First-principles data

When an O atom (bonded to 2 In, 1 Ga and 1 Zn at 1.87 to 2.38 Å) in a-InGaZnO4 (defect-free, quenched sample 3) is calculated with r²SCAN with semicore states (remark: such values missed their lab check; a learned potential made the glass; the sign means little, as η is near 1), the quadrupole coupling C_Q of ¹⁷O is -3.70 MHz.